Calculated properties

Calculations on gaseous NbO(OH)(OiPr)2 (name: hydroxodiisopropoxooxoniobium) with ωB97X-D3(BJ) yield a shortest Nb–O bond length (central atom to ligand) of 1.702 Å, a maximum centre-to-ligand Nb–O distance of 1.915 Å, a θ_min(O–Nb–O) of 109 deg and a θ_max(O–Nb–O) of 110 deg.
Calculations on a one-monolayer-thick NbOI2 nanosheet adopting the NbOI2 structure type (+1% in-plane biaxial strain, relaxed starting from a polar phase) with r2SCAN+rVV10 (remark: not checked against measurements) yield a shortest Nb–O bond length for 6-coordinate Nb of 1.82 Å, a longest Nb–O bond length (6-fold coordinated Nb) of 2.11 Å, a shortest Nb–I bond length for 6-coordinate Nb of 2.78 Å and a longest Nb–I bond length (6-fold coordinated Nb) of 2.90 Å.